Computed values

gaseous Co(MeCp)2, name: bis(methylcyclopentadienyl)cobalt
functional: G0W0@ωB97X-D3(BJ)//ωB97X-D3(BJ)
remark: not checked against measurements
EB of occupied level 31 (numbered from the HOMO, degenerate levels grouped): 22.3 eV
EB of occupied level 32 (numbered from the HOMO, degenerate levels grouped): 23.7 eV
EB of occupied level 33 (numbered from the HOMO, degenerate levels grouped): 26.8 eV

gaseous Rh(hfac)(C2H4), name: (ethylene)(hexafluoroacetylacetonato)rhodium
functional: G0W0@ωB97X-D3(BJ)//ωB97X-D3(BJ)
remark: not checked against measurements
EB of occupied level 31 (numbered from the HOMO, degenerate levels grouped): 24.7 eV
EB of occupied level 32 (numbered from the HOMO, degenerate levels grouped): 25.6 eV
EB of occupied level 33 (numbered from the HOMO, degenerate levels grouped): 32.8 eV
EB of occupied level 34 (numbered from the HOMO, degenerate levels grouped): 38.3 eV
EB of occupied level 35 (numbered from the HOMO, degenerate levels grouped): 41.0 eV